{"compound": "ordered Mg2Ta0.5Nb0.5N3", "space_group": "C2, No. 5", "method": "r2SCAN", "density [g/cm³]": 6.06, "energy above competing phases [meV/atom]": 9, "cohesive energy [eV/atom]": 5.44}
{"compound": "YInTe2", "space_group": "R-3m, No. 166", "method": "r2SCAN", "energy of formation [eV/atom]": -1.16}